{"compound": "Co9Cu3O16", "space_group": "Cm", "method": "r2SCAN+U", "mean Bader charge on copper atoms [e]": 1.27, "mean Bader charge on cobalt atoms [e]": 1.49, "mean Bader charge on oxygen atoms [e]": -1.08}
{"compound": "AgTe3", "space_group": "I4/mmm", "method": "r2SCAN+rVV10", "mean Bader charge on silver atoms [e]": 0.22, "mean Bader charge on tellurium atoms [e]": -0.07}
{"compound": "La4InSb2", "space_group": "I-42d", "method": "r2SCAN+rVV10", "mean Bader charge on lanthanum atoms [e]": 1.31, "mean Bader charge on indium atoms [e]": -1.78, "mean Bader charge on antimony atoms [e]": -1.73}
{"compound": "V3Nb4FeSe20", "space_group": "Pm", "method": "r2SCAN+rVV10", "mean Bader charge on iron atoms [e]": 0.99, "mean Bader charge on niobium atoms [e]": 1.65, "mean Bader charge on vanadium atoms [e]": 1.39, "mean Bader charge on selenium atoms [e]": -0.59}
{"compound": "ZnRu3Hf4", "space_group": "Pmmm", "method": "DFT (r2SCAN)", "mean Bader charge on hafnium atoms [e]": 1.51, "mean Bader charge on ruthenium atoms [e]": -1.71, "mean Bader charge on zinc atoms [e]": -0.89}
{"compound": "PtCo2Sb6", "space_group": "P-31m", "method": "DFT (r2SCAN)", "mean Bader charge on cobalt atoms [e]": -0.34, "mean Bader charge on platinum atoms [e]": -0.88, "mean Bader charge on antimony atoms [e]": 0.26}
{"compound": "Rh2Ni6Fe", "space_group": "C2/m", "method": "DFT (r2SCAN)", "mean Bader charge on iron atoms [e]": 0.62, "mean Bader charge on nickel atoms [e]": 0.03, "mean Bader charge on rhodium atoms [e]": -0.40}
{"compound": "Rb2Na3CuAs2", "space_group": "P63/mmc", "method": "r2SCAN+rVV10", "mean Bader charge on rubidium atoms [e]": 0.69, "mean Bader charge on sodium atoms [e]": 0.79, "mean Bader charge on copper atoms [e]": -0.45, "mean Bader charge on arsenic atoms [e]": -1.65}
{"compound": "Zn4RhMg", "space_group": "F-43m", "method": "DFT (r2SCAN)", "mean Bader charge on magnesium atoms [e]": 1.62, "mean Bader charge on rhodium atoms [e]": -0.99, "mean Bader charge on zinc atoms [e]": -0.16}
{"compound": "Co2K6O7", "space_group": "P21/c", "method": "r2SCAN+U", "mean Bader charge on potassium atoms [e]": 0.84, "mean Bader charge on cobalt atoms [e]": 1.66, "mean Bader charge on oxygen atoms [e]": -1.19}
{"compound": "InZnNbTi", "space_group": "Pmmm", "method": "DFT (r2SCAN)", "mean Bader charge on titanium atoms [e]": 1.07, "mean Bader charge on niobium atoms [e]": 0.20, "mean Bader charge on zinc atoms [e]": -0.62, "mean Bader charge on indium atoms [e]": -0.65}
{"compound": "Y2Pt3AuSi4", "space_group": "P-4m2", "method": "DFT (r2SCAN)", "mean Bader charge on yttrium atoms [e]": 1.80, "mean Bader charge on platinum atoms [e]": -2.03, "mean Bader charge on gold atoms [e]": -1.03, "mean Bader charge on silicon atoms [e]": 0.88}
{"compound": "Ru5CrSi4", "space_group": "P4/mmm", "method": "DFT (r2SCAN)", "mean Bader charge on chromium atoms [e]": 0.83, "mean Bader charge on ruthenium atoms [e]": -0.82, "mean Bader charge on silicon atoms [e]": 0.82}
{"compound": "TeOF2", "space_group": "P21", "method": "DFT (r2SCAN)", "mean Bader charge on tellurium atoms [e]": 2.65, "mean Bader charge on oxygen atoms [e]": -1.18, "mean Bader charge on fluorine atoms [e]": -0.74}
{"compound": "CoFe", "space_group": "Imma", "method": "DFT (r2SCAN)", "mean Bader charge on iron atoms [e]": 0.19, "mean Bader charge on cobalt atoms [e]": -0.19}
{"compound": "Hg2CsBr5", "space_group": "P21/m", "method": "r2SCAN+rVV10", "mean Bader charge on cesium atoms [e]": 0.87, "mean Bader charge on mercury atoms [e]": 0.70, "mean Bader charge on bromine atoms [e]": -0.45}